DFT results

| Compound | System | Theory | Remark | F 1s XPS chemical shift referenced to the F atom bonded to Xe in the free XeF2 molecule [eV] |
|---|---|---|---|---|
| Si(100)(2×1) with 0.5 ML NH2 and 0.5 ML H paired on each dimer, with NH2 confined to one side of the row | F atom (bonded to Si of the surface; one of 2 alike) of reacted XeF2 (split into Xe (with no bond to the surface) and 2 × F (on Si)), θ = 0.85 nm⁻² | HSE06 ΔSCF on r2SCAN+rVV10 geometries | not checked against measurements; other products may be lower | -1.41 |